DFT results

intermetallic Mn2RuAl3 (space group P4/mmm, #123) by DFT-PBEsol -> elastic constant C13 146.1 GPa, elastic constant C33 202.7 GPa, elastic constant C44 116.9 GPa, largest spin moment on one atom 2.076 μB, Poisson's ratio (Hill average) 0.294, longitudinal speed of sound in a polycrystal 6.539 km/s
HfPt5Al (space group P4/mmm) by hybrid DFT (HSE06) -> density of states within about 0.2 eV of the Fermi level 0.218 states/eV per atom
Nb2Hf2GeSi (space group P4mm), on the lattice of Nb2Ti2GeSi by hybrid DFT (HSE06) -> theoretical band gap 0.00 eV
Pd4Cu (space group Fmmm) by DFT-PBEsol -> volume 13.9 Å³/atom